First-principles data

Ca3 Ga1 Hg2 in P4/mmm, on the lattice of Ca3Ag2Ga
functional: r2SCAN meta-GGA
calculated band gap: 0.00 eV